Computed values

Hf₃Ta₅V₄ (I4mm) by rVV10 -> density of states within about 0.4 eV of the Fermi energy 1.323 states/eV per atom
Hf₃Pd₂ (I4/mmm) by DFT-LDA -> density of states within about 0.4 eV of the Fermi energy 0.867 states/eV per atom
MnRu (Pmma) by OFR2 -> density of states within about 0.4 eV of the Fermi energy 1.088 states/eV per atom
YZnIn₂ (C2/m) by r2SCAN meta-GGA -> density of states within about 0.4 eV of the Fermi energy 0.327 states/eV per atom
Y₃ScO (Pm3̄m) by r2SCAN meta-GGA -> density of states within about 0.4 eV of the Fermi energy 1.156 states/eV per atom
NbCuAg (P6₃/mmc) by HSE06 hybrid DFT -> density of states within about 0.4 eV of the Fermi energy 0.346 states/eV per atom, Voigt–Reuss–Hill shear modulus 73.98 GPa, E_Hill 191.5 GPa, highest Gamma-point phonon wavenumber of the calculated cell 231.1 cm^-1, mixing enthalpy with respect to P6/mmm NbCu₂ and P6/mmm NbAg₂ 23.17 meV atom⁻¹, Poisson's ratio from the Hill-averaged bulk and shear moduli 0.294
TaSe₂ (P6̄m2), under biaxial strain of -2% in the (0001) plane by HISS+SOC -> density of states within about 0.4 eV of the Fermi energy 0.438 states/eV per atom
ordered ScIn₀.₅Al₀.₅ (P4/mmm) by WC -> density of states within about 0.4 eV of the Fermi energy 0.852 states/eV per atom